A C atom (in C9H24N3Zr; bonded to 3 H and N; one of 3 alike) of the adsorbed product of the step Zr(NEtMe)4 → Zr(NEtMe)3* + NEtMe* on clean (100)-oriented TiN surface (0.86 nm⁻² coverage) was studied in r²SCAN on r²SCAN+rVV10 geometries (remark: the product may have lower forms), where its Bader charge of C (ground state) equals 0.37 e and its range of the initial-state C 1s shifts over the like atoms (highest less lowest) equals 0.41 eV.
A P–Al defect pair ($\mathrm{P_{Si}}$–$\mathrm{Al_{Si}}$) in N$_2$OSi$_2$ (Cmc2$_1$) (ground-state structure at each charge state q) was studied in DFT-HSE06 (remark: the pair may not be bound; not checked against measurements), where its transition level above the valence band top at a hydrostatic volume change of -1.5% (0/-2) equals 5.463 eV, its transition level above the valence band top at a hydrostatic volume change of +1.5% (0/-2) equals 5.270 eV, its transition level above the valence band top at -2% biaxial strain in the (001) plane (0/-2) equals 5.645 eV, its transition level above the valence band top at +2% biaxial strain in the (001) plane (0/-2) equals 5.133 eV, its transition level above the valence band top at -1% strain under uniaxial stress along [100] (0/-2) equals 5.393 eV and its transition level above the valence band top at +1% strain under uniaxial stress along [100] (0/-2) equals 5.331 eV.
Within HSE06 ΔSCF on r²SCAN+rVV10 geometries, a C atom (in C2H5OSb; bonded to 2 H, O and C) of the adsorbed product of the step O-H* + O-Sb(OEt)2* → (O)2Sb(OEt)* + EtOH (earlier: Sb(OEt)3 binds at O-H and loses OEt as EtOH) on a-SiO$_2$ (4.1 OH/nm²) (0.69 nm⁻² coverage) (remark: not checked against measurements; one small patch, and a learned potential made the glass; the surface is metastable, as it has a lower form; the product may have lower forms; less sure, as electrons probably drifted into a level that the hole pulls down) is found to have a core-level C 1s binding-energy shift (relative to C bonded to 2 H, O and C in gaseous Sb(OEt)3) of -0.08 eV.
the clean (10$\bar{1}$0) surface of GaN following HBr adsorption to a coverage of 2.0 molecules/nm² (cell area 0.99 nm²) was studied in r²SCAN+rVV10, where its mean Bader charge (added H bonded to 1 N) equals 0.40 e and its mean H-N bond length (added H bonded to 1 N) equals 1.024 Å.
wurtzite ZnO doped with 8.33% Cd on the cation sites ((0001) film biaxially strained by +3%, one Zn$_{44}$Cd$_4$O$_{48}$ SQS, P reversal in 48 f.u., lowest path found, path unconstrained) was studied in HSE06 on r²SCAN+rVV10 geometries, where its computed band gap (at the transition state) equals 2.39 eV.
Within RPBE//rev-vdW-DF2, CH3CHI adsorbed on Ru(0001) precovered with 2.0 CH2CHCHCH2 per nm² (1.02 nm² cell) (remark: the same calculation in rev-vdW-DF2 missed its lab check on clean surfaces; an adsorbed state may be short-lived) is found to have a formation energy (against CH4(g), HI(g) and H2(g)) of 3.35 eV and a change in adsorption energy from the clean surface (positive if weaker) of 0.02 eV.
Within LAK on r²SCAN geometries, an O atom (bonded to 2 Ga and 1 Zn; 3.15 Å from the defect) at interstitial H (charge +1; as a hydroxyl; nearest metals Ga at 2.3 Å, In at 2.5 Å, Zn at 2.5 Å, In at 2.8 Å and In at 3.4 Å) in amorphous InGaZnO4 (remark: such values missed their lab check; a learned potential made the glass; includes a lasting rearrangement of the glass) is found to have a quadrupole coupling C_Q of ¹⁷O of 5.56 MHz.
the aqueous cleavage of the Si-O bond of Si(OH)3-OAl(OH)3⁻ (a cluster model of a silicate of Al) by F⁻ (3 additional explicit H₂O, etchant at 1 mol L⁻¹, alternative pathway (associative) rather than the lowest found) was studied in ωB97M-V/SMD//B3LYP-D4 (remark: this method missed its lab check; continuum solvation is poor at so high a charge; the metal has fewer neighbors than in many solids, so may react far more easily than its film; the metal may hold too few waters; forms with a further bridge, which can be much lower, were left out), where its Gibbs energy barrier at 25 °C (largest rise from the reactants or any minimum reached first) equals 99.9 kJ/mol.
interstitial H near the interface of nitrided SiO2 on Si(110) (amorphous SiO$_2$ layer, 5.1 Å away from interface 2, bonded to 1 oxygen when the charge is +1 and to 1 silicon when it is -1) was studied in TASK (remark: one site in one model; its depth differs with its charge; the same calculation in HSE06 missed its lab check), where its effective correlation energy U (charge 0) equals -1.67 eV.
Within DFT-HSE06, a Sc–Al defect pair ($\mathrm{Sc_{Hf}}$–$\mathrm{Al_{Hf}}$) in monoclinic HfO$_2$ (P2$_1$/c) (charge -1, spin 1/2, about C1 symmetry, nucleus: O with 3 Hf at 2.10 to 2.14 Å and 1 O at 2.16 Å, 2.16 Å from the atom with the most spin) (remark: this charge is never the stable one) is found to have a principal ¹⁷O hyperfine value (smallest in size) of -12.6 MHz, a principal ¹⁷O hyperfine value (middle in size) of -13.0 MHz, a principal ¹⁷O hyperfine value (largest in size) of -190 MHz and a core-polarization part of the isotropic ¹⁷O hyperfine coupling of 50.4 MHz.
Cu on Mg's site in MgO (Fm-3m) (neutral, 1 unpaired electron) was studied in DFT-r2SCAN, where its distance from Cu to O (the 2 nearest O) equals 2.04 Å, its stretching force constant between Cu and O (the 2 nearest O) equals 3.3 eV/Å², its distance from Cu to O (the 3rd to 6th nearest O) equals 2.16 Å and its stretching force constant between Cu and O (the 3rd to 6th nearest O) equals 1.5 eV/Å².
Within ωB97M-V//ωB97X-D3(BJ), the gas-phase insertion Pt(MeCp)(CH3)3 + SiF2 → Pt(SiF2CH3)(MeCp)(CH3)2 (remark: this method missed its lab check on activation energies; a far lower saddle may exist) is found to have an activation enthalpy at 298 K (from separated reactants, singlet path) of 118.7 kJ/mol.